r²SCAN on HSE06 geometries predicts that W at the Hf position (WHf) in ordered Hf0.5Zr0.5O2 (Pc, No. 7) (polar orthorhombic phase, Hf and Zr in alternate (001) planes, charge 0, spin 1, about C1 symmetry, nucleus: O with 1 W at 2.09 Å, 2 Zr at 2.16 to 2.27 Å and 1 Hf at 2.23 Å, 2.09 Å from the atom with the most spin) has a ¹⁷O nuclear quadrupole coupling e²Qq/h of 1.54 MHz and a spin-up minus spin-down electron count in the atom's Voronoi cell of 0.063 electrons.